When Ag2 Na1 O6 Pd3 in P2/m, no. 10 is calculated with PBEsol, the elastic Debye temperature is 219.7 K.

We ran HSE06 on Ca2 O5 Rb1 Ta1 in Immm, no. 71 and found that its elastic Debye temperature is 463.3 K.

We ran PBEsol on ScGa2AlN4 in I-4 and found that its elastic Debye temperature is 580.7 K.

We ran HSE03+SOC on Au1 K5 O2 Te1 in P4/mmm, no. 123 and found that its elastic Debye temperature is 196.3 K.